Compound & Space group & System & Method & Remark & Result \\
\hline
PdAg & Pmmn & - & DFT-PBEsol & doubtful: the average over energy may be far from the value at the Fermi level itself, and can even change the other way & density of states within about 0.2 eV of the Fermi level 0.664 states/eV per atom \\
ordered Ba0.25Ca0.75O & No. 65 & - & DFT-PBEsol & - & formation energy -2.8 eV per atom \\
As2 Hf1 Mn2 & No. 139 & under biaxial strain of +1% in the (110) plane, other dimensions fixed & PET-OMat-S (machine-learned potential) & - & energy relative to the unstrained cell 3.423 meV/atom; mean in-plane stress, positive in tension 3.466 GPa \\
ordered Ta0.5Nb0.5I3Br & No. 5 & uniaxial [010] strain of +0.75% & r2SCAN+D3(BJ) & - & volume 35 Å³ per atom \\
Fe2 Ni9 Pt1 & No. 65 & uniaxial [001] strain of +1.5% & DFT-PBEsol & - & longest distance from Pt to its first shell of neighbours 2.546 Å; mean transverse strain -0.549 % \\
Pb4 Se5 Sn1 & No. 166 & - & GFN1-xTB (tight binding) & - & volume 25 Å³ per atom \\
Mg4IrAuIn2 & P-6m2 & - & MACE-MPA-0 (machine-learned potential) & - & bulk modulus 71 GPa \\
Al6 Co8 In1 Zn1 & No. 69 & - & MACE-MPA-0 (machine-learned potential) & - & volume 12 Å³ per atom \\
Co1 Ga2 Ir1 & No. 123 & - & PBEsol+DMFT & - & calculated band gap 0.0 eV \\
ordered Cs0.5Rb0.5MgBi & No. 99 & - & DFT (r2SCAN) & - & hole mass (harmonic mean over directions) 0.433 m_e; shear modulus (Hill average) 11.03 GPa; Young's modulus (Hill average) 27.46 GPa; elastic constant C11 45.40 GPa; elastic constant C12 6.36 GPa \\
Hg3 Se2 Sn3 Te4 & No. 12 & C2/m chemical order, 50% hetero-pairs & PET-OMAD-S (machine-learned potential) & - & lowest optical phonon at the zone centre (negative if imaginary) 27.31 cm⁻¹ \\
Al1 Cd1 Zr2 & No. 123 & - & SOGGA & - & lowest optical phonon at the zone centre (negative if imaginary) 101.0 cm⁻¹ \\
Mn2FeIr2CoAl2 & P-4m2 & - & DFT-PBEsol & - & volume 12 Å³ per atom \\
Al3 Ni4 Ta1 & No. 123 & - & rSCAN & - & calculated band gap 0.0 eV \\
K2 O6 Ru1 Ta1 & No. 225 & - & r2SCAN-L & not the ground state & volume 12 Å³ per atom \\
Co1 Ni3 Pt2 Si6 & No. 99 & uniaxial [110] strain of +0.5% & DFT (r2SCAN) & - & mean transverse strain -0.092 % \\
Pt5NiAs & P4/mmm & - & DFT-PBEsol & - & density of states within about 0.4 eV of the Fermi level 1.050 states/eV per atom; largest spin moment on one atom 0.789 μB \\
B2 In2 P1 Sb3 & No. 115 & - & DFT-PBEsol & - & elastic Debye temperature 267.9 K \\
ordered Si2.5Ge1.5C & No. 8 & - & DFT (r2SCAN) & - & volume 16 Å³ per atom \\
ordered GeS0.5Te0.5 & No. 122 & - & DFT (r2SCAN) & - & volume 26 Å³ per atom \\
Ca4 Mg1 S6 Sr1 & No. 12 & - & SevenNet-0+D3(BJ) (machine-learned potential) & - & lowest optical phonon at the zone centre (negative if imaginary) 102.9 cm⁻¹ \\
As2 S2 Te1 & No. 160 & - & optB88-vdW & - & volume 24 Å³ per atom \\
Cd3 Ge1 O4 & No. 1 & - & DFT (r2SCAN) & - & onset of strong absorption (10 per μm) 2.694 eV; reflectance at 589 nm 18.72 %; refractive index at 589 nm 2.500; extinction coefficient at 589 nm 0.231; refractive index at 193 nm 1.534; extinction coefficient at 193 nm 0.646 \\
C1 La1 P1 Ru2 & No. 63 & - & DFT (r2SCAN) & - & density of states within about 0.2 eV of the Fermi level 0.332 states/eV per atom \\